Computed values

crystal	symmetry	system	theory	remark	result
fluorinated m-HfO2(-111) slab with 18.3 F atoms per nm² of surface	-	surface F atom (bonded to 2 Hf; 3.1 Å below the adsorbate-free surface's top heavy atom) beside intact adsorbed MgCp2, areal coverage of 0.76 per square nanometer	PBEsol ΔSCF on r²SCAN+rVV10 geometries	its lab check passed, but had no case like this; the surface is metastable, as it has a lower form; partly dissociated, with a bond stretched by over 18%; a bond of the surface opens	BE(F 1s) relative to E_vac of the surface prior to adsorption (single-line experimental calibration) 693.15 eV
Si on Hf's site near the interface of amorphous HfO2 on amorphous InGaZn4O7	-	5.4 Å into the amorphous HfO2 from interface 1, at a site bonded to 7 O	HISS	one site in one model; shallow levels aren't counted	lowest-formation-energy charge state across the whole amorphous InGaZn4O7 band gap 0.00 e
cubic metallic silver	Fm-3m, cubic	Ag vacancy at the (111) coherent twin boundary, vs. its position in the bulk host	PBEsol on rescaled r²SCAN geometries (VASP)	not checked against measurements	segregation energy in a hexagonally stacked layer 0.0 Å from the fault centre 0.001 eV; site energy ΔE in a cubic (ABC) stacking environment, 2.4 Å from the central plane of the planar defect -0.001 eV
the gas-phase dissociation AsCl2(NHtBu) → AsCl(NHtBu) + Cl	-	-	CCSD(T)//ωB97X-D3(BJ)	not checked against measurements	bond dissociation energy at 0 K 3.31 eV
niobium-doped rutile GeO2 (P42/mnm), 6.25% Ge-site substitution, 2.2×10²¹ cm⁻³	-	neutral dopants arranged periodically, fixed undoped r2SCAN cell, without spin-orbit interaction	HSE06 on r²SCAN geometries	not checked against measurements	mean energy of the second-lowest minority-spin niobium d level in the conduction band above the valence band maximum 6.11 eV; bottom of the second-lowest minority-channel Nb d state in the conduction band, referenced to the valence band top 6.08 eV; second-lowest minority-spin Nb-d level in the conduction band, top edge vs. VBM 6.14 eV; niobium (Nb) d level filling, second-lowest minority-spin level in the conduction band 0.0 %; on-site Nb weight of the 2nd-lowest minority-spin Nb d state in the CB 82 %
theta-TaN	P-6m2	Re on Ta's site next to a vacancy of Ta, in the lowest form on its migration path	GGA-PBEsol	a rival form or path lies close; not checked against measurements	relaxation volume ΔV_rel -6.2 Å^3
[CH3][N]1[Si]2[N]([CH3])[C]12[CH3]* → cyclo[C(CH3)(NCH3)N(CH3)Si]* on nickel (111)	-	-	harmonic transition-state theory on optB88-vdW//rev-vdW-DF2	the same calculation in rev-vdW-DF2 missed its lab check on barriers; further bonds break past the saddle	200 °C forward rate constant, log10(k/s⁻¹) 2.3; 300 °C forward rate constant, log10(k/s⁻¹) 3.7; 400 °C forward rate constant, log10(k/s⁻¹) 4.7
one-layer CuAlP2S6 sheet adopting the CuInP2S6 structure	-	relaxed from a polar start, dipole pointing up	PBEsol with spin-orbit coupling	not checked against measurements; another form is lower than the polar one	K-point valence band edge referenced to the upper vacuum level -5.674 eV; zone-center conduction-band minimum (CBM) measured from the upper-surface vacuum level -3.464 eV
CdI2-type hafnium(IV) sulfide	-	Ba dopant on a Hf site	r²SCAN+rVV10 with HSE06 band edges	-	(+2/0) thermodynamic transition level above the valence band edge 0.63 eV; (+2/0) thermodynamic transition level below the conduction band edge 1.23 eV
a free-standing (101) film of 3 cation layers cut from tetragonal (P42/nmc) Hf0.5Zr0.5O2	-	indexed on a 3.6 × 3.6 × 5.2 Å cell, Hf and Zr in alternate planes, in-plane lattice relaxed, with areas as cut, bare	LDA on r²SCAN+rVV10 geometries	not checked against measurements	surface energy σ (mean of both faces) 1.1 J/m2
Mn6 cluster on Pt(111)	-	without surface reaction	GGA-PBEsol	the same calculation in r2SCAN+rVV10 missed its lab check	E_upright/heaped − E_flat 1.70 eV
cubic yttrium sesquioxide	-	Ni dopant on an Y site, Y site, CN = 6 (O), d_avg = 2.28 Å, M = 2 μB (q = -1), 1 μB (q = -2), metastable at q = -2	DD-r²SCAN	a real capture probably passes through an excited state; one vibration describes it poorly; such barriers missed their lab check, and real ones can be far lower	classical electron-capture energy barrier from the crossing of the configuration-coordinate curves, initial charge -1 0.26 eV